{"formula": "Al₈Fe₄Nd", "sg": "I4/mmm", "xc": "r2SCAN", "site moments without 4f moments (Nd) [μB]": -0.08, "site moments without 4f moments (Fe) [μB]": 2.09}
{"formula": "In₃Rh₄Hf", "sg": "I4/mmm", "xc": "r2SCAN", "nearest neighbours (Hf–Rh) [Å]": 2.77, "nearest neighbours (Rh–In) [Å]": 2.77}
{"formula": "NbCo4Ni", "sg": "F-43m", "xc": "r2SCAN", "colour CIELAB (L*)": 82, "colour CIELAB (a*)": -3, "colour CIELAB (b*)": 5, "colour CIELAB (C*)": 6}
{"formula": "Tl₄Mg₂Na₅", "sg": "P2/m", "xc": "r2SCAN", "states at Fermi level with spin-orbit coupling [per eV per atom]": 0.37}